formula, space group, method, remark, highest Γ-point phonon frequency [cm⁻¹]
ZnHfMg, No. 129, MACE-MPA-0 (machine-learned potential), doubtful: it relaxed to a cell whose proportions differ from the given one's by over 8%; without LO-TO splitting, 218